According to r²SCAN, the neutral O_{i} defect in TaHf2Mg3N6 (No. 12) (36-atom simulation cell) has a density of states within about 0.4 eV of the Fermi level of 0.086 states/eV per atom.

At the HISS level, the neutral In_{Ba} defect (18-fold site) in In5Ba3 (No. 194) (32-atom simulation cell) shows a density of states within about 0.4 eV of the Fermi level of 0.439 states/eV per atom.

At the DFT-LDA level, InPd3Ti2 (No. 164) shows a density of states within about 0.4 eV of the Fermi level of 0.985 states/eV per atom.

At the GGA-PBEsol level, the neutral V_{Ga} defect in GaPtSc (No. 187) (36-atom simulation cell) shows a density of states within about 0.4 eV of the Fermi level of 0.650 states/eV per atom.

At the r2SCAN+SOC level, a neutral Rh vacancy (14-fold site) in Ti3Rh4Au (R-3m) (32-atom cell) shows a density of states within about 0.4 eV of the Fermi level of 0.606 states/eV per atom.

According to GGA-PBEsol, Hf4PtPd (P4/mmm) has a density of states within about 0.4 eV of the Fermi level of 0.593 states/eV per atom.

At the GGA-PBEsol level, the neutral V_{Ir} defect in Ir3Ca2O8 (No. 166) (26-atom simulation cell) shows a density of states within about 0.4 eV of the Fermi level of 0.657 states/eV per atom.

At the r²SCAN level, the neutral Hf_{La} defect in Ir2Hf2La (No. 139) (25-atom simulation cell) shows a density of states within about 0.4 eV of the Fermi level of 0.776 states/eV per atom.

At the HSE level, the neutral V_{Ta} defect in ordered Ta0.5Nb0.5W (No. 225) (32-atom simulation cell) shows a density of states within about 0.4 eV of the Fermi level of 0.621 states/eV per atom.

At the rev-vdW-DF2 level, Bi substituting for Te (site 1 of 4) in PtSTe (Pm) (1 in 8) shows a density of states within about 0.4 eV of the Fermi level of 0.282 states/eV per atom.

At the MS0 level, the neutral Ru_{Rh} defect (site 1 of 2) in Al4Rh3Ru (No. 47) (32-atom simulation cell) shows a density of states within about 0.4 eV of the Fermi level of 0.200 states/eV per atom.

At the GGA-PBEsol level, the Sr_{Nb} defect in β-diniobium carbide (No. 162) (substitution level 1/18) shows a density of states within about 0.4 eV of the Fermi level of 0.589 states/eV per atom.

At the HSE level, the neutral V_{Zr} defect in ZnNiCoZr (No. 216) (32-atom simulation cell) shows a density of states within about 0.4 eV of the Fermi level of 0.511 states/eV per atom.

At the HSE level, the Ni_{Ag} defect in InAg2Au (No. 139) (substitution level 1/18) shows a density of states within about 0.4 eV of the Fermi level of 0.263 states/eV per atom.

According to r²SCAN, the neutral Si_{Ge} defect (next to 2 Ge and 2 Si) in Ge4SiC (No. 119) (30-atom simulation cell) has a density of states within about 0.4 eV of the Fermi level of 0.062 states/eV per atom.

At the DFT-LDA level, Sn2Ir (No. 225) shows a density of states within about 0.4 eV of the Fermi level of 0.435 states/eV per atom.

According to HSE12, the neutral V_{As} defect (site 1 of 2) in In3N2As (No. 8) (36-atom simulation cell) has a density of states within about 0.4 eV of the Fermi level of 0.081 states/eV per atom.

According to HSEsol, Zn3Ni2Ca (No. 191) (remark: doubtful) has a density of states within about 0.4 eV of the Fermi level of 0.353 states/eV per atom.

At the r²SCAN level, Zn substituting for In (site 2 of 2) in Au15AgIn4 (P4/mmm) (1 in 8) shows a density of states within about 0.4 eV of the Fermi level of 0.315 states/eV per atom.

At the r2SCAN+SOC level, the neutral V_{Mn} defect in MnNb5 (No. 123) (24-atom simulation cell) shows a density of states within about 0.4 eV of the Fermi level of 1.048 states/eV per atom.

According to HSE, the Ca_{Sr} defect (14-fold site) in Sr10Si10O (No. 12) (substitution level 1/20) has a density of states within about 0.4 eV of the Fermi level of 0.239 states/eV per atom.

At the r2SCAN+SOC level, a neutral Sr interstitial in SrAg3Se3 (R-3) (28-atom cell) shows a density of states within about 0.4 eV of the Fermi level of 0.453 states/eV per atom.

At the HSE level, the Mn_{Ti} defect (3-fold site) in Ti3Hf2N4 (No. 164) (substitution level 1/12) shows a density of states within about 0.4 eV of the Fermi level of 0.299 states/eV per atom, a spin polarisation near the Fermi level of -0.82 % and a largest spin moment on one atom of 3.912 μB.

According to r2SCAN+SOC, the Y_{Pd} defect in C11b PdTi2 (substitution level 1/9) has a density of states within about 0.4 eV of the Fermi level of 0.886 states/eV per atom.

According to GGA-PBEsol, the Yb_{Sc} defect in IrSc2O6 (No. 136) (substitution level 1/8) has a density of states within about 0.4 eV of the Fermi level of 0.794 states/eV per atom.

According to HSE12s, TaHf2S4Se2 (No. 2) has a density of states within about 0.4 eV of the Fermi level of 0.239 states/eV per atom.

According to PBEsol+SOC, a neutral Zr vacancy in Zr2AlC (R-3m) (28-atom cell) has a density of states within about 0.4 eV of the Fermi level of 0.523 states/eV per atom.

At the GGA-PBEsol level, MgAg2Sn (P4/mmm) shows a density of states within about 0.4 eV of the Fermi level of 0.299 states/eV per atom.

According to BEEF-vdW, Rh6ZrSc5 (No. 12) has a density of states within about 0.4 eV of the Fermi level of 0.561 states/eV per atom.

According to r2SCAN+rVV10, Sn2Ni8Sb (No. 71) has a density of states within about 0.4 eV of the Fermi level of 0.750 states/eV per atom.

According to r²SCAN, the Pb_{Hg} defect in Hg3Ta (No. 221) (with 4.17% lead) has a density of states within about 0.4 eV of the Fermi level of 0.324 states/eV per atom.

According to WC, 3R-LiTiS2 (R-3m) has a density of states within about 0.4 eV of the Fermi level of 0.547 states/eV per atom.